When the (110) surface of Ca2LaCu (space group P4mm) (7.6 Å film) is calculated with HSE, the theoretical band gap E$_g$ is 0.00 eV.
We ran PBEsol+DMFT on Fe$_2$GeMnN (space group I4/mcm) and found that its theoretical band gap E$_g$ is 0.00 eV.